First-principles data

Calculations on a La_{Hf}-Ta_{Hf} pair in o-hafnium oxide [Pca21] (charge -3, spin 1/2, about C1 symmetry, nucleus: La with 8 O at 2.23 to 2.57 Å, part of the defect, 3.59 Å from the atom with the most spin) with HSE06 hybrid DFT (remark: the electron may be partly the host's own) yield a net spin on the atom (in its Voronoi cell) of 0.001 electrons and a net d spin on the atom (in its PAW sphere) of 0.001 electrons. With DD-PBE0 on HSE06 geometries, we obtain for a Be_{C} center in 4H-silicon carbide (4H polytype, charge -1, spin 1/2, on the quasi-cubic site of C, about Cs symmetry, nucleus: Si with 3 C at 1.88 to 1.92 Å and 1 Be at 2.02 Å, 2.02 Å from the atom with the most spin, mean of 2 alike) a net spin on the atom (in its Voronoi cell) of 0.154 electrons.